Simulation summary

Y-Zn-Al compound Y3Zn2Al4 in C2/m; r²SCAN; 11 component of the elastic stiffness tensor in Voigt notation: 171 GPa; 12 component of the elastic stiffness tensor in Voigt notation: 39.9 GPa; 13 component of the elastic stiffness tensor in Voigt notation: 19.3 GPa; 22 component of the elastic stiffness tensor in Voigt notation: 178 GPa; 23 component of the elastic stiffness tensor in Voigt notation: 40.8 GPa; 33 component of the elastic stiffness tensor in Voigt notation: 165 GPa
calcium niobium tungsten oxide (CaNbWO6) in Pc; r²SCAN+U; 11 component of the elastic stiffness tensor in Voigt notation: 208 GPa; 12 component of the elastic stiffness tensor in Voigt notation: 152 GPa; 13 component of the elastic stiffness tensor in Voigt notation: 93.0 GPa; 22 component of the elastic stiffness tensor in Voigt notation: 214 GPa; 23 component of the elastic stiffness tensor in Voigt notation: 96.9 GPa; 33 component of the elastic stiffness tensor in Voigt notation: 348 GPa